DFT results

With r²SCAN+rVV10, we obtain for an N atom (in C6H18N3Ti; bonded to 2 C and Ti) of the adsorbed product of the step Ti(NMe2)4 → Ti(NMe2)3* + NMe2* on bare Pt(111) (coverage 0.94 per nm²) (remark: the program warned about the relaxation's electronic state; the product may have lower forms) a bond distance R(N–C) of 1.45 Å, a bond distance R(N–Ti) of 1.91 Å and a z coordinate relative to the highest non-hydrogen atom of the slab without adsorbate of 3.7 Å.
Calculations on an N atom (in a molecule with no bond to the surface; bonded to 2 C and Si; accepting an H bond from O) of intact adsorbed SiH3(NMe2) on OH-terminated α-cristobalite SiO2(101) bearing 4.9 single Si–OH groups per square nanometer (adsorbed at an areal density of 0.61/nm²) with r²SCAN+rVV10 yield a bond distance R(N–C) of 1.47 Å, a bond distance R(N–Si) of 1.75 Å, a H···A distance as acceptor A in O–H···A of 1.67 Å and a z coordinate relative to the highest non-hydrogen atom of the slab without adsorbate of 1.8 Å.